First-principles data

Within optB86b-vdW, WZnO2Cl4 (Cm) is found to have a theoretical density of 3.94 g/cm3.